Simulation summary

At the BEEF-vdW level, iridium at the platinum position (IrPt) (site 1 of 3) in monoclinic BaPt2P3 (space group P21/c) (1 in 8) shows a calculated occupied-unoccupied gap of 0.000 eV.

According to HSE06, orthorhombic Ca2SnSe4 (space group Pbam) has a calculated occupied-unoccupied gap of 0.956 eV.

According to RS-DDH, titanium at the bismuth position (TiBi) in rhombohedral Bi2Se3 (1 in 14) (remark: doubtful: the run may have ended in a false, metastable or unconverged electronic or spin state) has a calculated occupied-unoccupied gap of 0.336 eV and a largest atomic spin magnetic moment of 0.036 μB.

According to PBEsol, iodine at the tellurium position (ITe) (site 1 of 5) in triclinic CdHg5SeTe5 (space group P1) (1 in 10) has a calculated occupied-unoccupied gap of 0.000 eV.